formula, space group, system, functional, result
defect chalcopyrite CdIn2Te4, -, "Te 3d core level, reference: NiTe2, in space group 164", r²SCAN, electron binding energy with the valence band edge E_v taken as zero 572.11 eV; XPS chemical shift -0.51 eV; ΔBE (initial-state contribution) -1.34 eV; relaxation contribution to the binding energy shift 0.83 eV
BiInO3, "Pnma, no. 62", In 3d5/2 core level, HSE06, electron binding energy with the valence band edge E_v taken as zero 440.09 eV